First-principles data

Q: What does r2SCAN give for V2NiCu (P4/mmm)?
A: The absorption of a small sphere in water (400 to 700 nm) is 11 μm²/μm³ and the absorption of a small sphere in water (700 to 1350 nm) is 4.7 μm²/μm³.

Task: estimate the r2SCAN result for La2FeZnN (P4/mmm).
Answer: absorption of a small sphere in water (400 to 700 nm) 23 μm²/μm³ and absorption of a small sphere in water (700 to 1350 nm) 6.0 μm²/μm³

Task: estimate the r2SCAN result for CrMn2Pt (P4/mmm).
Answer: absorption of a small sphere in water (400 to 700 nm) 12 μm²/μm³ and absorption of a small sphere in water (700 to 1350 nm) 3.3 μm²/μm³

Q: What does r2SCAN give for HoFeSi (P4/nmm)?
A: The absorption of a small sphere in water (400 to 700 nm) is 18 μm²/μm³ and the absorption of a small sphere in water (700 to 1350 nm) is 6.4 μm²/μm³.

Q: What does r2SCAN give for YAlSi (Cmcm)?
A: The absorption of a small sphere in water (400 to 700 nm) is 11 μm²/μm³ and the absorption of a small sphere in water (700 to 1350 nm) is 4.5 μm²/μm³.

Task: estimate the r2SCAN result for Ba2ScRhO6 (Fm-3m).
Answer: absorption of a small sphere in water (400 to 700 nm) 9.8 μm²/μm³ and absorption of a small sphere in water (700 to 1350 nm) 4.9 μm²/μm³

Task: estimate the r2SCAN result for NdPt2 (Fd-3m).
Answer: absorption of a small sphere in water (400 to 700 nm) 12 μm²/μm³ and absorption of a small sphere in water (700 to 1350 nm) 4.3 μm²/μm³

Task: estimate the r2SCAN result for Rh4Ga3Sn (I4/mmm).
Answer: absorption of a small sphere in water (400 to 700 nm) 16 μm²/μm³ and absorption of a small sphere in water (700 to 1350 nm) 6.8 μm²/μm³

Q: What does r2SCAN give for LaRu4B4 (P42/n)?
A: The absorption of a small sphere in water (400 to 700 nm) is 9.5 μm²/μm³ and the absorption of a small sphere in water (700 to 1350 nm) is 3.7 μm²/μm³.

Q: What does r2SCAN give for SrY2Zn3 (P4/mmm)?
A: The absorption of a small sphere in water (400 to 700 nm) is 20 μm²/μm³ and the absorption of a small sphere in water (700 to 1350 nm) is 7.2 μm²/μm³.

Q: What does r2SCAN give for Sc4Ru5Ga (P4/mmm)?
A: The absorption of a small sphere in water (400 to 700 nm) is 16 μm²/μm³ and the absorption of a small sphere in water (700 to 1350 nm) is 8.4 μm²/μm³.

Q: What does r2SCAN+rVV10 give for NaCl-type cerium antimonide?
A: The absorption of a small sphere in water (400 to 700 nm) is 12 μm²/μm³ and the absorption of a small sphere in water (700 to 1350 nm) is 4.0 μm²/μm³.